Simulation summary

According to r²SCAN, a Ga atom (neighbours O at 1.78, 1.80 and 1.80 Å; nearest metal Ga at 3.17 Å; 2.43 Å from the defect) at an O vacancy (charge +2; the missing O was bonded to 1 In, 1 Ga and 2 Zn; nearest metals In at 2.2 Å, Ga at 2.4 Å, Zn at 2.4 Å, Zn at 2.5 Å and In at 3.6 Å) in amorphous InGaZnO4 cooled from the melt at 270 K/ps (remark: not checked against measurements; a learned potential made the glass; without the cell's charged background, about 0.2 eV higher per unit of positive charge; with the core hole its sign may differ) has an initial-state Ga 1s binding energy relative to the average for gallium in the defect-free film of 1.43 eV and an initial-state ΔBE(Ga 1s) vs. the same atom without the defect of 1.25 eV.